Calculated properties

r²SCAN run on MgTiO3 (P-1), (100) slab, 15.1 Å film finished: electron affinity = 1.82 eV
HSE06 run on Y2NiZn (Fm-3m), (110) slab, 4.8 Å film finished: calculated bandgap energy = 0.00 eV
RPA@r2SCAN run on V3Se (Pm-3n) finished: E_f = -0.29 eV per atom
HSE06 run on Hf2PtPdGe2 (Cm) finished: V/N = 18.9 Å³/atom